Simulation summary

| Compound | Case | Theory | Density (ρ) [g/cm^3] | ω_eff of the polar phonons [cm-1] |
|---|---|---|---|---|
| polar orthorhombic (Pca21) HfO2 with N on 9.38% of the anion sites and compensating vacancies on 4.69% of the O sites | stress-free, Hf32O55N6 cell | r²SCAN+rVV10 | 10.409 | 295 |